Compound	Space group	Case	Method	Remark	Result
MoNb2O8	No. 1	hole carriers	HSE06 with spin–orbit coupling	-	Seebeck coefficient at 600 K (doping 1e+18 per cm³) 739 μV/K; Seebeck coefficient at 600 K (doping 1e+19 per cm³) 541 μV/K; Seebeck coefficient at 600 K (doping 1e+20 per cm³) 344 μV/K; Seebeck coefficient at 600 K (doping 1e+21 per cm³) 157 μV/K
Ca2OTe	P4/nmm	holes	r2SCAN with spin–orbit coupling	-	Seebeck coefficient at 600 K (doping 1e+18 per cm³) 630 μV/K; Seebeck coefficient at 600 K (doping 1e+19 per cm³) 432 μV/K; Seebeck coefficient at 600 K (doping 1e+20 per cm³) 237 μV/K; Seebeck coefficient at 600 K (doping 1e+21 per cm³) 76 μV/K
ZnZrF6	Fm-3m	electrons	r2SCAN with spin–orbit coupling	The electrons are so heavy that they may hop rather than move in bands, which the calculation assumes	Seebeck coefficient at 600 K (doping 1e+18 per cm³) -905 μV/K; Seebeck coefficient at 600 K (doping 1e+19 per cm³) -706 μV/K; Seebeck coefficient at 600 K (doping 1e+20 per cm³) -508 μV/K; Seebeck coefficient at 600 K (doping 1e+21 per cm³) -308 μV/K
Ca2TiO4	Pnma	holes	r2SCAN with spin–orbit coupling	-	Seebeck coefficient at 600 K (doping 1e+18 per cm³) 751 μV/K; Seebeck coefficient at 600 K (doping 1e+19 per cm³) 553 μV/K; Seebeck coefficient at 600 K (doping 1e+20 per cm³) 354 μV/K; Seebeck coefficient at 600 K (doping 1e+21 per cm³) 160 μV/K
YNbRh2Sb2	Pmn21	holes	HSE06 with spin–orbit coupling	-	Seebeck coefficient at 600 K (doping 1e+18 per cm³) 592 μV/K; Seebeck coefficient at 600 K (doping 1e+19 per cm³) 394 μV/K; Seebeck coefficient at 600 K (doping 1e+20 per cm³) 208 μV/K; Seebeck coefficient at 600 K (doping 1e+21 per cm³) 99 μV/K
ordered Cd0.75Zn0.25Se	No. 215	n-type carriers	HSE06 with spin–orbit coupling	-	Seebeck coefficient at 600 K (doping 1e+18 per cm³) -314 μV/K; Seebeck coefficient at 600 K (doping 1e+19 per cm³) -138 μV/K
TiBa2Se4	No. 11	n-type carriers	r2SCAN with spin–orbit coupling	-	Seebeck coefficient at 600 K (doping 1e+18 per cm³) -688 μV/K; Seebeck coefficient at 600 K (doping 1e+19 per cm³) -490 μV/K; Seebeck coefficient at 600 K (doping 1e+20 per cm³) -292 μV/K; Seebeck coefficient at 600 K (doping 1e+21 per cm³) -110 μV/K
CuRbC2	No. 131	hole carriers	HSE06 with spin–orbit coupling	-	Seebeck coefficient at 600 K (doping 1e+18 per cm³) 817 μV/K; Seebeck coefficient at 600 K (doping 1e+19 per cm³) 618 μV/K; Seebeck coefficient at 600 K (doping 1e+20 per cm³) 420 μV/K; Seebeck coefficient at 600 K (doping 1e+21 per cm³) 222 μV/K